Simulation summary

When adsorption structure of CF3COOH on bare, non-hydroxylated m-HfO2(-111) (adsorbed without dissociation, 0.76/nm²) is calculated with HSE06-D3//r2SCAN+rVV10 (remark: not checked against measurements; at best metastable, as a reacted form is lower in r2SCAN+rVV10; a bond of the surface opens), the adsorption energy (negative if bound) is -2.30 eV.
When Ru(Me-amd)2(CO)2 adsorbed on Ru(0001) precovered with 10.1 H per nm² (1.59 nm² cell, Me-amd: N,N'-dimethylacetamidinate) is calculated with rev-vdW-DF2 (remark: this method missed its lab check on clean surfaces; the search may have missed a lower arrangement of the layer), the adsorption energy E_ads (negative = bound) is -3.63 eV and the change in adsorption energy relative to the clean surface (positive = weaker binding) is 1.09 eV.